Compound  Space group  System  Method  Remark  Theoretical smallest direct gap [eV]  experiment
LiCuO2  C2/m  -  GGA-PBEsol  doubtful  0.657  -
AlSi2TaO8  I-4m2  -  HSE  -  5.919  -
LaAlO3  P3m1  with the lattice vectors of LaScO3  PBEsol0  -  4.035  unstrained LaAlO3 (perovskite, R-3c): band gap = 5.6 eV
stannite Cu2ZnGeS4  I-42m  -  optB88-vdW  -  0.354  band gap = 2.25 eV (stannite, 300 K, direct)
ScLuAl2O6  P-3m1  -  HSE03  -  5.646  -
YScAlN3  P3m1  +0.8% strain applied along the [1-100] axis  LAK  -  2.183  -
GeSi2O6  C2  -  GGA-PBEsol  -  4.667  -
ordered AlP0.6As0.4  R3m  -  HSEsol  -  2.868  -
GeSi3  R3m  +1.5% biaxial strain in the (0001) plane  HSE06@PBE  -  1.268  -
CuAuBrI  Pmm2  on the lattice of CuAuClI  vdW-DF-cx  -  0.285  -
ordered InSbS1.5TeSe0.5  -  sheet  GLLB-SC  -  2.114  -
Sb2CO5  Imm2  at 4.5 GPa  r2SCAN+D3(BJ)  -  1.909  -